{"compound": "hexagonal SrAg₅", "space_group": "P6/mmm, No. 191", "system": "r2SCAN-optimized geometry", "method": "PBEsol + Boltzmann transport with a constant mean free path", "remark": "the same calculation in r2SCAN missed its lab check", "normal Hall coefficient at 295 K (low field along a, negative for n-type conduction) [×10⁻¹⁰ m³/C]": -1.01, "ordinary weak-field Hall coefficient at 295 K with the field along the c axis (negative for electron-like carriers) [×10⁻¹⁰ m³/C]": -2.79, "ordinary ⟨R_H⟩ (295 K, B → 0, orientation average) [×10⁻¹⁰ m³/C]": -1.61}
{"compound": "gaseous Rh(OAc)3", "method": "PBE0-D3(BJ)", "μ [D]": 0.14, "HOMO level [eV]": -7.24, "calculated H-L gap [eV]": 5.60, "zero-point vibrational energy [kJ/mol]": 412.3, "absolute entropy at 298 K (standard state) [J/(mol K)]": 512, "wavenumber of the strongest IR-active mode in the harmonic approximation [1/cm]": 1540}
{"compound": "amorphous InGaZnO4 (cooled at 3 K/ps)", "system": "O atom (bonded to 1 In, 1 Ga and 1 Zn; 3.46 Å from the defect) at interstitial H (charge -1; as H on metal; nearest metals Zn at 1.6 Å, Zn at 1.7 Å, Ga at 2.7 Å, In at 2.9 Å and In at 3.3 Å)", "method": "DFT (r2SCAN)", "remark": "such values missed their lab check; a learned potential made the glass; usually not the lowest form at this charge", "¹⁷O QCC (C_Q) [MHz]": 5.45, "asymmetry parameter of the nuclear quadrupole interaction": 0.28}
{"compound": "gaseous IrH(CO)2", "method": "ωB97X-D3(BJ)", "molecular dipole moment [D]": 1.49}
{"compound": "amorphous In-Zn mixed oxide with a molar In-to-Zn ratio of 1:2", "system": "O atom (bonded to 2 In and 2 Zn; 3.21 Å from the defect) (the lower in coupling of 2 such) at an O vacancy holding one H (charge -1; as H on metal; the missing O was bonded to 4 In; nearest metals In at 1.9 Å, In at 2.2 Å, In at 2.3 Å, In at 2.7 Å and Zn at 2.9 Å)", "method": "HSE06 on r2SCAN geometries", "remark": "such values missed their lab check; a learned potential made the glass; it may ionize in a larger cell; metals trap two of the electrons, and in HSE06 such forms are almost never as stable as charge +1; the sign means little, as η is near 1", "¹⁷O QCC (C_Q) [MHz]": -1.59}
{"compound": "amorphous SiO2 with 4.1 OH per nm²", "system": "MoOCl4 adsorbed on a full inhibitor layer of butylphosphonic acid (bound by BuPO3H2 + OH* → PC4H10O3* + H2O; 3.4 per nm²), less one molecule per cell,, 1.45 nm² cell, gas at 10 Pa", "method": "transition-state theory on rev-vdW-DF2//r2SCAN+rVV10", "remark": "not checked against measurements; one patch of a glass that a learned potential made; the slab has a lower form; with estimated vibrations", "log10 θ_mol,eq (fractional, non-reactive) at 400 °C": -4.5}
{"compound": "amorphous Ga-Zn mixed oxide with a molar Ga-to-Zn ratio of 1:2", "system": "Ga atom (bonded to 4 O; 2.83 Å from the defect) at interstitial H (charge -1; as H on metal; nearest metals Zn at 1.6 Å, Zn at 1.8 Å, Ga at 2.8 Å, Ga at 2.9 Å and Ga at 3.1 Å)", "method": "DFT (r2SCAN)", "remark": "not checked against measurements; a learned potential made the glass; usually not the lowest form at this charge; without the cell's charged background, about 0.2 eV higher per unit of positive charge; with the core hole its sign may differ", "initial-state chemical shift of the Ga 1s binding energy from its mean in the defect-free film [eV]": 0.25, "ΔE_B(Ga 1s, initial state) with respect to the same site in the defect-free cell [eV]": 0.06}
{"compound": "gas-phase electron-impact dissociative ionization e + BrNO → NO⁺ + Br + 2e", "method": "CCSD(T)//ωB97X-D3(BJ)", "remark": "not checked against measurements", "thermochemical reaction threshold ΔE(0 K) [eV]": 10.30}
{"compound": "gas-phase reaction ZnCl(OiPr) → Zn(OiPr) + Cl", "method": "a collision-limit estimate on r2SCAN-D4//PBE0-D3(BJ)", "remark": "not checked against measurements", "log10 of the upper limit to the high-pressure-limit rate constant (s⁻¹) at 200 °C": -31.0, "log10 of the upper limit to the high-pressure-limit rate constant (s⁻¹) at 300 °C": -22.6, "log10 of the upper limit to the high-pressure-limit rate constant (s⁻¹) at 400 °C": -16.8}
{"compound": "AuAl2", "space_group": "Fm-3m", "system": "randomly placed Au atoms on Al sites, 5.8 per 100 lattice sites, or 9% of the Al sites", "method": "DFT (PBEsol)", "smallest nearest-neighbour separation between gold atoms [Å]": 2.70, "closest Au···Al contact [Å]": 2.49, "smallest nearest-neighbour separation between aluminum atoms [Å]": 2.84}
{"compound": "adsorbate layer of NH₂ on Mo₅Si₃(110) with Si termination", "system": "cell cross-section 1.01 nm^2", "method": "rev-vdW-DF2", "remark": "not checked against measurements", "average formation energy per adsorbate with respect to NH₃ and H₂ gases, 1.0 adsorbates/nm² [eV]": -1.24, "average formation energy per adsorbate with respect to NH₃ and H₂ gases, 4.0 adsorbates/nm² [eV]": -0.99, "average formation energy per adsorbate with respect to NH₃ and H₂ gases, 6.0 adsorbates/nm² [eV]": -0.82, "average formation energy per adsorbate with respect to NH₃ and H₂ gases, 8.0 adsorbates/nm² [eV]": -0.63, "average formation energy per adsorbate with respect to NH₃ and H₂ gases, 14.9 adsorbates/nm² [eV]": -0.03}
{"compound": "amorphous In-Ga oxide (In:Ga = 2:1)", "system": "O atom (bonded to 4 In; 3.05 Å from the defect) at interstitial H (charge -1; as a hydroxyl; nearest metals Ga at 2.4 Å, In at 2.7 Å, In at 2.8 Å, In at 2.8 Å and In at 3.2 Å)", "method": "DFT (r2SCAN)", "remark": "not checked against measurements; a learned potential made the glass; it may ionize in a larger cell; metals trap two of the electrons, and in HSE06 such forms are almost never as stable as charge +1; without the cell's charged background, about 0.2 eV higher per unit of positive charge; with the core hole its sign may differ", "initial-state chemical shift of the O 1s binding energy from its mean in the defect-free film [eV]": -0.12, "ΔE_B(O 1s, initial state) with respect to the same site in the defect-free cell [eV]": 0.21}